{"formula": "Ta5NbSi4", "sg": "P4/m", "xc": "r²SCAN", "density of states within about 0.4 eV of the Fermi level [states/eV per atom]": 0.497, "highest zone-centre vibration of the computed cell [cm⁻¹]": 479.2, "energy of mixing from Nb3Si2 and Ta3Si2 in the P4/mbm structure [meV/atom]": 8.008}
{"formula": "ZrGe", "sg": "P21/m", "xc": "LDA", "density of states within about 0.4 eV of the Fermi level [states/eV per atom]": 0.396}
{"formula": "Sc6TeS12", "sg": "R-3", "xc": "PBEsol", "density of states within about 0.4 eV of the Fermi level [states/eV per atom]": 0.193}
{"formula": "Ca3Sn2Cu2As4", "sg": "P-3m1", "xc": "SCAN", "density of states within about 0.4 eV of the Fermi level [states/eV per atom]": 0.101}
{"formula": "ZrSnSe2Te2", "sg": "C2/m", "xc": "HISS", "density of states within about 0.4 eV of the Fermi level [states/eV per atom]": 0.112}
{"formula": "Pd3Pt5", "sg": "Amm2", "xc": "WC", "density of states within about 0.4 eV of the Fermi level [states/eV per atom]": 1.668}
{"formula": "LiCa4P3N6", "sg": "Im-3m", "case": "using the LiCa4B3N6 cell parameters", "xc": "SCAN+rVV10", "density of states within about 0.4 eV of the Fermi level [states/eV per atom]": 0.366}
{"formula": "VNi", "sg": "P2/m", "xc": "r²SCAN", "remark": "doubtful: the cells may differ in a second way, such as a distortion that only some of them made, so their differences needn't come from the stated change", "density of states within about 0.4 eV of the Fermi level [states/eV per atom]": 0.986, "highest zone-centre vibration of the computed cell [cm⁻¹]": 298.0}